Computed values

a free-standing ZrO2 slab (parent phase: polar orthorhombic Pca21, orientation: (010), cation layers: 3) (polar axis c, bare) was studied in r²SCAN+rVV10 (remark: not checked against measurements; it may have no barrier to the lower form; only metastable), where its surface formation energy (mean of both faces) equals 2.4 J/m², its ΔE vs. bulk monoclinic (P21/c) equals 1360.3 meV per cation, its relative energy (vs. this slab's lowest-energy structure found) equals 394 meV per cation and its abs. face-to-face vacuum-level offset equals 0.33 eV.
Within LDA on r²SCAN+rVV10 geometries, an M-phase (P21/c) HfO2 (011) film with 7 layers of metal ions and vacuum on both sides (bare) (remark: not checked against measurements) is found to have a surface formation energy (mean of both faces) of 2.0 J/m², a ΔE vs. bulk monoclinic (P21/c) of 674.2 meV per cation and an abs. face-to-face vacuum-level offset of 0.46 eV.